First-principles data

[r2SCAN + spin-orbit coupling] AgPSe3F6 (space group C2/m, No. 12): S_undoped(900 K) with DOS scattering = -21 μV/K
[HSE06 + spin-orbit coupling] Pb2O3 (space group Cmcm): S_undoped(900 K) with DOS scattering = -1027 μV/K
[HSE06 + spin-orbit coupling] Zr3AlC2 MAX phase: S_undoped(300 K) with DOS scattering = 6 μV/K, S_undoped(600 K) with DOS scattering = 10 μV/K, S_undoped(900 K) with DOS scattering = 13 μV/K
[HSE06 + spin-orbit coupling] lead(IV) oxide (space group C2/m, No. 12): S_undoped(600 K) with DOS scattering = -572 μV/K, S_undoped(900 K) with DOS scattering = -352 μV/K
[HSE06 + spin-orbit coupling] CdBeTe2 (space group Pmn21): S_undoped(900 K) with DOS scattering = -343 μV/K
[r2SCAN + spin-orbit coupling] TiP-type HfAs (space group P63/mmc, No. 194) (remark: The undoped crystal's own electrons and holes change the coefficient by 10 μV/K or more up to 10²¹ per cm³ at 300 K, up to 10²¹ at 600 K and up to 10²¹ at 900 K, and the second set's often at heavier doping and lower temperature too. Those values, of which some even have their sign reversed, hang on the overlap, and on giving electrons and holes the same relaxation time. r2SCAN can close a real gap. HSE06 gives these bands no gap): S_undoped(300 K) with DOS scattering = -8 μV/K, S_undoped(600 K) with DOS scattering = -8 μV/K
[r2SCAN + spin-orbit coupling] Bi3SeS3 (space group P21/m, No. 11) (remark: The undoped crystal's own electrons and holes change the coefficient by 10 μV/K or more up to 10²¹ per cm³ at 300 K, up to 10²¹ at 600 K and up to 10²¹ at 900 K, and the second set's often at heavier doping and lower temperature too. Those values, of which some even have their sign reversed, hang on the overlap, and on giving electrons and holes the same relaxation time. r2SCAN can close a real gap. HSE06 gives these bands no gap): S_undoped(300 K) with DOS scattering = 1 μV/K
[r2SCAN + spin-orbit coupling] RbCuPdSe5 (space group P21/m) (remark: The undoped crystal's own electrons and holes change the coefficient by 10 μV/K or more up to 10¹⁸ per cm³ at 900 K, and the second set's often at heavier doping and lower temperature too. Those values hang on the gap, and on giving electrons and holes the same relaxation time. r2SCAN usually makes a gap too narrow): S_undoped(600 K) with DOS scattering = -463 μV/K